Calculated properties

(100) ZnLiFrPo2 surface (I-4m2, no. 119), slab thickness = 9.1 Å; GGA-PBEsol; ionization potential (IP): 4.1 eV
PtFe8 (I4/mmm, no. 139); GGA-PBEsol; elastic stiffness coefficient c13: 147.8 GPa; elastic stiffness coefficient c33: 256.4 GPa; elastic stiffness coefficient c44: 119.2 GPa; largest single-site spin moment (m_max): 2.498 μB; Hill-averaged Poisson ratio: 0.296; polycrystalline longitudinal sound velocity: 5.424 km s⁻¹
TaSnTiSe6 (P3m1, no. 156), In incorporated on the Sn sublattice, 1 of 4 replaced; optB88-vdW (remark: doubtful: it includes the strain energy of another functional's geometry); substitutional energy: 0.1 eV
CuAu2Pd5 (I4/mmm, no. 139), neutral Cu vacancy, calculated in a cell of 32 atoms; r²SCAN; DOS near EF (about ±0.4 eV): 1.029 states/eV per atom
(100) AuZr8 surface (I4/mmm, no. 139), slab thickness = 14.3 Å; HISS (remark: doubtful: it includes the strain energy of another functional's geometry); surface formation energy: 1.9 J m⁻²
Al2TeSe4 (I4/m, no. 87); GGA-PBEsol; hole effective mass (harmonic mean over directions): 0.870 m_0; G_VRH: 22.00 GPa; E_VRH: 50.59 GPa; elastic stiffness coefficient c11: 51.63 GPa; elastic stiffness coefficient c12: -4.24 GPa; elastic stiffness coefficient c13: 12.31 GPa
(100) AlB2P2As surface (C2, no. 5), slab thickness = 5.1 Å; HSE12s+SOC; calculated energy band gap: 0.7 eV
PdPtFe5Mn (Amm2, no. 38), Ag incorporated on the Pd sublattice, 1 of 4 replaced; PBEsol+DMFT; largest long-lived d-shell local moment in the paramagnetic state: 3.702 μB; maximum equal-time d-shell moment: 3.833 μB
Al2Pt2MgCa (P-3m1, no. 164), In incorporated on the Al sublattice, 1 of 12 replaced; BEEF-vdW; substitutional energy: 0.6 eV
wurtsalt ZrZnN2; GGA-PBEsol; calculated direct band gap: 2.642 eV
SbSeCl (P3m1, no. 156), two-dimensional crystal, 2L; TASK; calculated direct band gap: 1.386 eV
Cd2Si (Fm-3m, no. 225); r²SCAN (remark: doubtful); refractive index at a wavelength of 589 nm: 3.928; refractive index at a wavelength of 193 nm: 0.564
NiPt2Fe3 (P4/mmm, no. 123); GGA-PBEsol; elastic stiffness coefficient c13: 165.7 GPa; elastic stiffness coefficient c33: 326.4 GPa; elastic stiffness coefficient c44: 132.4 GPa; largest single-site spin moment (m_max): 2.855 μB; Hill-averaged Poisson ratio: 0.289; polycrystalline longitudinal sound velocity: 5.253 km s⁻¹
Zn2Si3O8 (C2/m, no. 12), N incorporated on the O sublattice (site 1 of 4), 1 of 24 replaced; SevenNet-0 (machine-learned potential); substitutional energy: 4.3 eV
Mg6Ga5Al (Immm), (001) surface, 12.8 Å film; GGA-PBEsol; work function: 3.8 eV
TaMn (Pm-3m), (110) surface, 6.4 Å film; optPBE-vdW; net magnetic moment μ: 0.4 μB/atom
Al3AgBa (I4mm, no. 107), neutral Ba vacancy, calculated in a cell of 25 atoms; r²SCAN; DOS near EF (about ±0.4 eV): 0.431 states/eV per atom
BaSrPtGe (R3m), (11-20) surface, 8.8 Å film; r²SCAN; work function: 2.6 eV
PtY2Si (Amm2, no. 38); PET-OMAD-S (machine-learned potential); incompressibility: 93 GPa
GaPtSc (P31m, no. 157), Ge incorporated on the Ga sublattice, 1 of 9 replaced; r2SCAN+D3(BJ)-ATM+SOC; DOS near EF (about ±0.4 eV): 0.489 states/eV per atom
(110) D03 Fe3Ge surface, slab thickness = 6.0 Å; r²SCAN (remark: doubtful); degree of spin polarisation around EF: -52.04 %
ScYLa2O6 (Pm, no. 6), Ba incorporated on the La sublattice (site 2 of 2), 1 of 8 replaced; vdW-DF-cx; calculated maximum bandgap in the neighbourhood of the Fermi energy: 3.705 eV; calculated energy gap between occupied and unoccupied states: 0.000 eV
Ba2SeTe (Pmmn), S substituting for Se, 1 in 8; HSE (remark: doubtful: it includes the strain energy of another functional's geometry); substitutional energy: 0.1 eV
ordered Ga0.75Al0.25P0.25As0.75 (Pmm2, no. 25), Cd incorporated on the Ga sublattice (next to 3 As and 1 P), 1 of 12 replaced; r²SCAN (remark: doubtful); substitutional energy: 1.3 eV